DFT results

Within RPA@r2SCAN, Cu$_{2}$SnIn (space group P-6m2) is found to have a configurational energy relative to the ordered P-3m1 structure containing 50% unlike pairs of -3.770 meV atom⁻¹.

CoCu$_{2}$S$_{3}$ (space group Pmmn) was studied in DFT (PBEsol), where its formation energy from the elements equals -0.21 eV per atom.

Within DFT (PBEsol), In$_{2}$Ag$_{2}$MgSr (space group P-3m1) is found to have an average volume per atom of 24.1 Å³/atom.

LiSrSb (space group P6$_{3}$/mmc) was studied in DFT-LDA, where its elastic-constant Debye temperature T$_{D}$ equals 291.3 K.

Within mBEEF, PbS (space group Cmcm) (at 8 GPa) is found to have a strong optical absorption onset E$_{onset}$ at 10 μm⁻¹ of 1.877 eV, a 589 nm reflectivity of 47.35 %, an index of refraction at 589 nm of 5.195, an extinction coefficient at 589 nm of 1.044, an index of refraction at 193 nm of 1.205 and an extinction coefficient at 193 nm of 2.152. Measurements on PbS (galena, Fm-3m) at ambient pressure find a refractive index of 4.3 (single crystal, absorbing crystal).

CuPtCo$_{4}$ (space group P-6) was studied in HSEsol, where its density of states N(E) averaged over approximately E$_{F}$ ± 0.2 eV equals 0.377 states/eV per atom, its spin polarization P close to the Fermi level equals -34.57 % and its largest on-site spin moment equals 2.184 μ_B.

Pd$_{8}$NbTi (space group P4/m) (at 6 GPa) was studied in r2SCAN meta-GGA, where its a-axis lattice constant equals 6.199 angstrom, its c-axis lattice parameter equals 3.814 angstrom, its crystallographic density D$_{x}$ equals 11.24 g/cc, its average nearest-neighbor distance ⟨d$_{NN}$⟩ equals 2.722 angstrom, its shortest Ti–neighbor distance in the first coordination shell equals 2.714 angstrom and its largest Ti–ligand distance in the first coordination shell equals 2.777 angstrom.

Within DFT-LDA, PSO (space group I4/mmm) is found to have a calculated energy band gap of 0.00 eV.

Within r2SCAN meta-GGA, SnNbTiHf (space group P4mm) ((001) in-plane biaxial strain of +0.8%) is found to have a strain component in the direction normal to (001) of -0.745 %.

Within r2SCAN meta-GGA, IrCo$_{7}$Ti$_{8}$ (space group I4/mmm) (at 4 GPa) is found to have an average volume per atom of 13.3 Å³/atom.

GaYB$_{2}$O$_{6}$ (space group R-3) was studied in HSE12s, where its conduction-band effective mass equals 0.63 m₀.

Within rev-vdW-DF2, PdS$_{2}$Br$_{6}$ (space group P-1) (at 4 GPa) is found to have a conduction-band effective mass of 0.43 m₀.

Within DFT (PBEsol), Ag$_{5}$Cr (space group Cmmm) (spin spiral, turn angle 120°) is found to have a net magnetic moment μ of 0.00 μB per atom.

Within MVS, Ag$_{2}$W$_{2}$NbTa$_{3}$ (space group Pmm2) is found to have a density of states N(E) averaged over approximately E$_{F}$ ± 0.2 eV of 0.793 states/eV per atom.

Within r2SCAN meta-GGA, Ca3FeNb2O9 (space group P-3m1) (at 3 GPa) is found to have a net magnetic moment μ of 0.27 μB per atom.

Within rVV10, As$_{4}$SeS (space group P-3m1) is found to have a density of states N(E) averaged over approximately E$_{F}$ ± 0.4 eV of 0.455 states/eV per atom.